Computed values

WC (tungsten carbide) (space group P-6m2, no. 187), oxygen diffusing interstitially, in the fastest direction, nearly isotropic by RPBE + harmonic transition-state theory on rescaled r2SCAN geometries and vibrations (remark: not checked against measurements; a lower path may have been missed; most of the impurity would be trapped at vacancies, so a measured diffusivity would be lower) -> log10 of the diffusivity in m²/s (100 °C) -42.4, log10 of the diffusivity in m²/s (400 °C) -25.9, log10 of the diffusivity in m²/s (800 °C) -18.3, activation energy of diffusion (Arrhenius slope at 400 °C) 2.75 eV, log10 of the diffusion prefactor D0 in m²/s (400 °C) -5.3
TiSi2 (titanium disilicide) (space group Cmcm, no. 63), nitrogen diffusing interstitially, in the slowest direction, along [010] by PBEsol + harmonic transition-state theory on rescaled r2SCAN geometries and vibrations (remark: not checked against measurements; an unconverged hop may be higher) -> log10 of the diffusivity in m²/s (100 °C) -25.7, log10 of the diffusivity in m²/s (400 °C) -16.8, log10 of the diffusivity in m²/s (800 °C) -12.7, activation energy of diffusion (Arrhenius slope at 400 °C) 1.48 eV, log10 of the diffusion prefactor D0 in m²/s (400 °C) -5.7
Ta2AlC (space group P63/mmc, no. 194), fluorine diffusing interstitially, in the fastest direction, within the (001) plane by PBEsol + harmonic transition-state theory on rescaled r2SCAN geometries and vibrations (remark: not checked against measurements; one saddle of the network is mostly a move of host atoms, with an assumed prefactor) -> log10 of the diffusivity in m²/s (100 °C) -26.2, log10 of the diffusivity in m²/s (400 °C) -17.4, log10 of the diffusivity in m²/s (800 °C) -13.3, activation energy of diffusion (Arrhenius slope at 400 °C) 1.46 eV, log10 of the diffusion prefactor D0 in m²/s (400 °C) -6.4
NbB2 (niobium diboride) (space group P6/mmm, no. 191), hydrogen diffusing interstitially, no tunneling, in the fastest direction, within the (001) plane by PBEsol + harmonic transition-state theory on rescaled r2SCAN geometries and vibrations (remark: not checked against measurements; the real crystal is probably full of vacancies, unlike this ideal one; most of the impurity would be trapped at vacancies, so a measured diffusivity would be lower) -> log10 of the diffusivity in m²/s (100 °C) -12.3, log10 of the diffusivity in m²/s (400 °C) -9.8, log10 of the diffusivity in m²/s (800 °C) -8.6, activation energy of diffusion (Arrhenius slope at 400 °C) 0.42 eV, log10 of the diffusion prefactor D0 in m²/s (400 °C) -6.6
TaN (tantalum nitride) (space group P-6m2, no. 187), chlorine diffusing interstitially, at rest Cl takes a site of N and pushes that atom out, in the fastest direction, along [001] by r2SCAN+rVV10 + harmonic transition-state theory on rescaled r2SCAN geometries and vibrations (remark: not checked against measurements; the small cell strains the interstitial, raising its energy; the small cell strains the saddle, raising its energy; a lower path may have been missed; most of the impurity would be trapped at vacancies, so a measured diffusivity would be lower; reaching this path from the most stable site may cost more) -> log10 of the diffusivity in m²/s (100 °C) -62.4, log10 of the diffusivity in m²/s (400 °C) -37.6, log10 of the diffusivity in m²/s (800 °C) -26.1, activation energy of diffusion (Arrhenius slope at 400 °C) 4.11 eV, log10 of the diffusion prefactor D0 in m²/s (400 °C) -6.8
Re (rhenium) (space group P63/mmc, no. 194), carbon diffusing interstitially, in the fastest direction, within the (001) plane by r2SCAN + harmonic transition-state theory (remark: this method missed its lab check on diffusivities) -> log10 of the diffusivity in m²/s (100 °C) -38.9, log10 of the diffusivity in m²/s (400 °C) -24.1, log10 of the diffusivity in m²/s (800 °C) -17.3, activation energy of diffusion (Arrhenius slope at 400 °C) 2.46 eV, log10 of the diffusion prefactor D0 in m²/s (400 °C) -5.7
TiC (space group Fm-3m), N migration by the interstitial mechanism, at rest N takes a site of C and pushes that atom out by PBEsol + harmonic transition-state theory on rescaled r2SCAN geometries and vibrations (remark: not checked against measurements; the lowest interstitial has a host atom off its site, which may take a high barrier to reach; in the undisturbed crystal it would dissolve less, bind to vacancies much more strongly and perhaps move faster; most of the impurity would be trapped at vacancies, so a measured diffusivity would be lower) -> log10 of the diffusivity in m²/s (100 °C) -48.6, log10 of the diffusivity in m²/s (400 °C) -30.4, log10 of the diffusivity in m²/s (800 °C) -21.9, activation energy of diffusion (Arrhenius slope at 400 °C) 3.04 eV, log10 of the diffusion prefactor D0 in m²/s (400 °C) -7.6
Ni (nickel) (space group Fm-3m, no. 225), bromine diffusing interstitially, ferromagnetic by RPBE + harmonic transition-state theory (remark: not checked against measurements; the small cell strains the interstitial, raising its energy; the small cell strains the saddle, raising its energy; most of the impurity would be trapped at vacancies, so a measured diffusivity would be lower) -> log10 of the diffusivity in m²/s (100 °C) -13.8, log10 of the diffusivity in m²/s (400 °C) -11.0, log10 of the diffusivity in m²/s (800 °C) -9.7, activation energy of diffusion (Arrhenius slope at 400 °C) 0.46 eV, log10 of the diffusion prefactor D0 in m²/s (400 °C) -7.5
Ta5N6 (space group P63/mcm, no. 193), hydrogen diffusing interstitially, no tunneling, in the slowest direction, within the (001) plane by r2SCAN + harmonic transition-state theory (remark: not checked against measurements; the real crystal is probably full of vacancies, unlike this ideal one; most of the impurity would be trapped at vacancies, so a measured diffusivity would be lower) -> log10 of the diffusivity in m²/s (100 °C) -43.7, log10 of the diffusivity in m²/s (400 °C) -26.8, log10 of the diffusivity in m²/s (800 °C) -18.9, activation energy of diffusion (Arrhenius slope at 400 °C) 2.81 eV, log10 of the diffusion prefactor D0 in m²/s (400 °C) -5.7
Ni3Si (trinickel silicide) (space group Pm-3m, no. 221), phosphorus diffusing interstitially, on the way P takes a site of Ni and pushes that atom out by RPBE + harmonic transition-state theory on rescaled r2SCAN geometries and vibrations (remark: not checked against measurements; the small cell strains the interstitial, raising its energy; the small cell strains the saddle, raising its energy; one saddle of the network is mostly a move of host atoms, with an assumed prefactor; one hop wasn't confirmed by a DFT saddle, so a barrier may be higher; most of the impurity would be trapped at vacancies, so a measured diffusivity would be lower) -> log10 of the diffusivity in m²/s (100 °C) -13.7, log10 of the diffusivity in m²/s (400 °C) -10.8, log10 of the diffusivity in m²/s (800 °C) -9.5, activation energy of diffusion (Arrhenius slope at 400 °C) 0.48 eV, log10 of the diffusion prefactor D0 in m²/s (400 °C) -7.3
excess chlorine atom in a-W64B20N16, mean over cells, no tunneling by r2SCAN + harmonic transition-state theory (remark: not checked against measurements; a most stable site has a host atom moved to another place, and a lower one may have been missed; an unconverged hop may be higher; mostly host atoms move at a saddle, so the prefactor is poor; leaves out a cell with no converged saddle; for H in metallic glasses such barriers are mostly above the measured ones; a learned potential made the glass; may be off by several orders of magnitude) -> log10 of the diffusivity in m²/s (25 °C) -84.8, log10 of the diffusivity in m²/s (100 °C) -69.2, log10 of the diffusivity in m²/s (400 °C) -41.6
HfB2 (hafnium diboride) (space group P6/mmm, no. 191), chlorine diffusing interstitially, in the fastest direction, along [001] by r2SCAN+rVV10 + harmonic transition-state theory on rescaled r2SCAN geometries and vibrations (remark: not checked against measurements; most of the impurity would be trapped at vacancies, so a measured diffusivity would be lower) -> log10 of the diffusivity in m²/s (100 °C) -20.6, log10 of the diffusivity in m²/s (400 °C) -14.1, log10 of the diffusivity in m²/s (800 °C) -11.2, activation energy of diffusion (Arrhenius slope at 400 °C) 1.07 eV, log10 of the diffusion prefactor D0 in m²/s (400 °C) -6.1
WN (tungsten mononitride) (space group Pm-3m, no. 221), chlorine diffusing interstitially, at rest Cl takes a site of N and pushes that atom out by r2SCAN+rVV10 + harmonic transition-state theory on rescaled r2SCAN geometries and vibrations (remark: not checked against measurements; the lowest interstitial has a host atom off its site, which may take a high barrier to reach; in the undisturbed crystal it would dissolve less, bind to vacancies much more strongly and perhaps move faster; one saddle of the network is mostly a move of host atoms, with an assumed prefactor; a lower path may have been missed) -> log10 of the diffusivity in m²/s (100 °C) -83.3, log10 of the diffusivity in m²/s (400 °C) -49.7, log10 of the diffusivity in m²/s (800 °C) -34.2, activation energy of diffusion (Arrhenius slope at 400 °C) 5.58 eV, log10 of the diffusion prefactor D0 in m²/s (400 °C) -8.0
Zr (space group P63/mmc), F migration by the interstitial mechanism, in the slowest direction, nearly isotropic by r2SCAN+rVV10 + harmonic transition-state theory on rescaled r2SCAN geometries and vibrations (remark: not checked against measurements) -> log10 of the diffusivity in m²/s (100 °C) -25.0, log10 of the diffusivity in m²/s (400 °C) -16.7, log10 of the diffusivity in m²/s (800 °C) -12.8, activation energy of diffusion (Arrhenius slope at 400 °C) 1.38 eV, log10 of the diffusion prefactor D0 in m²/s (400 °C) -6.4
VSi2 (space group P6222), P migration by the interstitial mechanism, on the way P takes a site of Si and pushes that atom out, in the fastest direction, along [001] by PBEsol + harmonic transition-state theory on rescaled r2SCAN geometries and vibrations (remark: not checked against measurements; one saddle of the network is mostly a move of host atoms, with an assumed prefactor; a lower path may have been missed; most of the impurity would be trapped at vacancies, so a measured diffusivity would be lower) -> log10 of the diffusivity in m²/s (100 °C) -24.0, log10 of the diffusivity in m²/s (400 °C) -15.9, log10 of the diffusivity in m²/s (800 °C) -12.2, activation energy of diffusion (Arrhenius slope at 400 °C) 1.33 eV, log10 of the diffusion prefactor D0 in m²/s (400 °C) -5.9
excess carbon atom in a-Ti35Al15N50, mean over cells, no tunneling by r2SCAN + harmonic transition-state theory (remark: not checked against measurements; the glass itself settled at a saddle, which makes this unsure; a most stable site has a host atom moved to another place, and a lower one may have been missed; mostly host atoms move at a saddle, so the prefactor is poor; a site's energy may be too low, if the glass itself settled; an unconverged hop may be higher; the glass itself settled at a site, which makes this unsure; for H in metallic glasses such barriers are mostly above the measured ones; a learned potential made the glass; may be off by several orders of magnitude) -> log10 of the diffusivity in m²/s (25 °C) -65.9, log10 of the diffusivity in m²/s (100 °C) -54.0, log10 of the diffusivity in m²/s (400 °C) -32.9
PtAl2 (platinum dialuminide) (space group Fm-3m, no. 225), sulfur diffusing interstitially, at rest S takes a site of Pt and pushes that atom out by RPBE + harmonic transition-state theory on rescaled r2SCAN geometries and vibrations (remark: not checked against measurements; the lowest interstitial has a host atom off its site, which may take a high barrier to reach; in the undisturbed crystal it would dissolve less, bind to vacancies much more strongly and perhaps move faster) -> log10 of the diffusivity in m²/s (100 °C) -33.3, log10 of the diffusivity in m²/s (400 °C) -21.5, log10 of the diffusivity in m²/s (800 °C) -16.2, activation energy of diffusion (Arrhenius slope at 400 °C) 1.94 eV, log10 of the diffusion prefactor D0 in m²/s (400 °C) -7.0
MoN (molybdenum mononitride) (space group Pnma, no. 62), oxygen diffusing interstitially, at rest O takes a site of N and pushes that atom out, in the fastest direction, along [010] by RPBE + harmonic transition-state theory on rescaled r2SCAN geometries and vibrations (remark: not checked against measurements; the lowest interstitial has a host atom off its site, which may take a high barrier to reach; in the undisturbed crystal it would dissolve less, bind to vacancies much more strongly and perhaps move faster; the small cell strains the saddle, raising its energy; one saddle of the network is mostly a move of host atoms, with an assumed prefactor; one hop wasn't confirmed by a DFT saddle, so a barrier may be higher; a lower path may have been missed; most of the impurity would be trapped at vacancies, so a measured diffusivity would be lower; reaching this path from the most stable site may cost more) -> log10 of the diffusivity in m²/s (100 °C) -38.7, log10 of the diffusivity in m²/s (400 °C) -24.7, log10 of the diffusivity in m²/s (800 °C) -18.2, activation energy of diffusion (Arrhenius slope at 400 °C) 2.33 eV, log10 of the diffusion prefactor D0 in m²/s (400 °C) -7.3
NbSi2 (niobium disilicide) (space group P6222, no. 180), hydrogen diffusing interstitially, no tunneling, in the fastest direction, along [001] by r2SCAN+rVV10 + harmonic transition-state theory on rescaled r2SCAN geometries and vibrations (remark: not checked against measurements) -> log10 of the diffusivity in m²/s (100 °C) -12.7, log10 of the diffusivity in m²/s (400 °C) -9.6, log10 of the diffusivity in m²/s (800 °C) -8.1, activation energy of diffusion (Arrhenius slope at 400 °C) 0.54 eV, log10 of the diffusion prefactor D0 in m²/s (400 °C) -5.6
an extra H atom in amorphous Ta75Si25, mean over cells, no tunneling by r2SCAN + harmonic transition-state theory (remark: this method missed its lab check on diffusion barriers; for H in metallic glasses such barriers are mostly above the measured ones; a learned potential made the glass; may be off by several orders of magnitude) -> log10 of the diffusivity in m²/s (25 °C) -17.0, log10 of the diffusivity in m²/s (100 °C) -14.9, log10 of the diffusivity in m²/s (400 °C) -11.2
excess oxygen atom in a-WSi2, mean over cells, no tunneling by RPBE + harmonic transition-state theory on rescaled r2SCAN geometries and vibrations (remark: not checked against measurements; the glass itself settled at a site, which makes this unsure; the glass itself settled at a saddle, which makes this unsure; for H in metallic glasses such barriers are mostly above the measured ones; a learned potential made the glass; may be off by several orders of magnitude) -> log10 of the diffusivity in m²/s (25 °C) -45.5, log10 of the diffusivity in m²/s (100 °C) -37.7
MoP (molybdenum phosphide) (space group P-6m2, no. 187), chlorine diffusing interstitially, on the way Cl takes a site of P and pushes that atom out, in the slowest direction, within the (001) plane by RPBE + harmonic transition-state theory on rescaled r2SCAN geometries and vibrations (remark: not checked against measurements; the small cell strains the saddle, raising its energy; one saddle of the network is mostly a move of host atoms, with an assumed prefactor; most of the impurity would be trapped at vacancies, so a measured diffusivity would be lower; reaching this path from the most stable site may cost more) -> log10 of the diffusivity in m²/s (100 °C) -39.0, log10 of the diffusivity in m²/s (400 °C) -24.2, log10 of the diffusivity in m²/s (800 °C) -17.3, activation energy of diffusion (Arrhenius slope at 400 °C) 2.47 eV, log10 of the diffusion prefactor D0 in m²/s (400 °C) -5.7
excess hydrogen atom in a-Ru72B28, mean over cells, no tunneling by RPBE + harmonic transition-state theory on rescaled r2SCAN geometries and vibrations (remark: the same calculation in r2SCAN missed its lab check on diffusion barriers; for H in metallic glasses such barriers are mostly above the measured ones; a learned potential made the glass; may be off by several orders of magnitude) -> log10 of the diffusivity in m²/s (25 °C) -18.4, log10 of the diffusivity in m²/s (100 °C) -16.0, log10 of the diffusivity in m²/s (400 °C) -11.9
Ta2N (space group P-31m), C migration by the interstitial mechanism, at rest C takes a site of N and pushes that atom out, in the fastest direction, within the (001) plane by RPBE + harmonic transition-state theory on rescaled r2SCAN geometries and vibrations (remark: not checked against measurements; the lowest interstitial has a host atom off its site, which may take a high barrier to reach; in the undisturbed crystal it would dissolve less, bind to vacancies more strongly and perhaps move faster; reaching this path from the most stable site may cost more) -> log10 of the diffusivity in m²/s (100 °C) -48.8, log10 of the diffusivity in m²/s (400 °C) -30.3, log10 of the diffusivity in m²/s (800 °C) -21.7, activation energy of diffusion (Arrhenius slope at 400 °C) 3.07 eV, log10 of the diffusion prefactor D0 in m²/s (400 °C) -7.3